ScZr12Al3 (space group P4/mmm), neutral Al vacancy (site 2 of 2), 32-atom cell / r2SCAN meta-GGA / average outward breathing displacement of the defect's nearest neighbours 0.009 angstrom / maximum host-atom displacement 0.046 angstrom
Cd₆STe₅ (space group P3m1, no. 156), neutral vacancy on the cadmium sublattice (site 4 of 6), 36-atom simulation cell / r2SCAN meta-GGA / average outward breathing displacement of the defect's nearest neighbours -0.252 angstrom / maximum host-atom displacement 0.286 angstrom
Pt₂BiSb (space group P6̄m2, no. 187), neutral vacancy on the bismuth sublattice, 32-atom simulation cell / r2SCAN meta-GGA / average outward breathing displacement of the defect's nearest neighbours 0.006 angstrom / maximum host-atom displacement 0.122 angstrom
Ba₃FeTa₂O₉ (space group P3̄m1, no. 164), neutral vacancy on the barium sublattice (site 1 of 2), 30-atom simulation cell / r2SCAN meta-GGA / average outward breathing displacement of the defect's nearest neighbours 0.028 angstrom / maximum host-atom displacement 0.245 angstrom
Y6As5S (space group C2/m), neutral Y vacancy (site 1 of 2), 36-atom cell / r2SCAN meta-GGA / average outward breathing displacement of the defect's nearest neighbours 0.049 angstrom / maximum host-atom displacement 0.131 angstrom
WMoCuAl₅ (space group P4/mmm, no. 123), neutral vacancy on the molybdenum sublattice, 32-atom simulation cell / r2SCAN meta-GGA / average outward breathing displacement of the defect's nearest neighbours -0.015 angstrom / maximum host-atom displacement 0.139 angstrom
SnSi₆ (space group C2/m, no. 12), neutral vacancy on the silicon sublattice (site 2 of 6), 42-atom simulation cell / r2SCAN meta-GGA / average outward breathing displacement of the defect's nearest neighbours -0.235 angstrom / maximum host-atom displacement 0.449 angstrom
NbWMo₂C₂ (space group P2₁, no. 4), neutral vacancy on the molybdenum sublattice (site 1 of 2), 24-atom simulation cell / r2SCAN meta-GGA / average outward breathing displacement of the defect's nearest neighbours -0.033 angstrom / maximum host-atom displacement 0.157 angstrom
Ti₂Ir₆B (space group P4/mmm, no. 123), neutral vacancy on the boron sublattice, 36-atom simulation cell / r2SCAN meta-GGA / average outward breathing displacement of the defect's nearest neighbours -0.080 angstrom / maximum host-atom displacement 0.087 angstrom
MgCd₃Hg₄Te₈ (space group Pm, no. 6), neutral vacancy on the cadmium sublattice (site 3 of 3), 32-atom simulation cell / r2SCAN meta-GGA / average outward breathing displacement of the defect's nearest neighbours -0.208 angstrom / maximum host-atom displacement 0.251 angstrom
SrAgIn₂ (space group Cmcm, no. 63), neutral vacancy on the indium sublattice, 32-atom simulation cell / r2SCAN meta-GGA / average outward breathing displacement of the defect's nearest neighbours -0.030 angstrom / maximum host-atom displacement 0.292 angstrom
Sn₂PtS₂Se₄ (space group P3m1, no. 156), neutral vacancy on the selenium sublattice (site 2 of 4), 36-atom simulation cell / r2SCAN+rVV10 / average outward breathing displacement of the defect's nearest neighbours 0.001 angstrom / maximum host-atom displacement 0.587 angstrom
MgHg₂Zn₂Te₅ (space group Cm, no. 8), neutral vacancy on the zinc sublattice (site 2 of 2), 30-atom simulation cell / r2SCAN meta-GGA / average outward breathing displacement of the defect's nearest neighbours -0.099 angstrom / maximum host-atom displacement 0.324 angstrom
Ta₄V₃ (space group P6/mmm, no. 191), neutral vacancy on the tantalum sublattice (14-fold site), 28-atom simulation cell / r2SCAN meta-GGA / average outward breathing displacement of the defect's nearest neighbours -0.016 angstrom / maximum host-atom displacement 0.389 angstrom
Pt₂Pd₉Cu (space group P4/mmm, no. 123), neutral copper on the platinum site, 48-atom simulation cell / r2SCAN meta-GGA / average outward breathing displacement of the defect's nearest neighbours -0.029 angstrom / maximum host-atom displacement 0.035 angstrom
MgFeCr₄O₈ (space group Imm2, no. 44), neutral iron on the chromium site (site 2 of 2), 28-atom simulation cell / DFT (PBEsol) / average outward breathing displacement of the defect's nearest neighbours 0.063 angstrom / maximum host-atom displacement 0.075 angstrom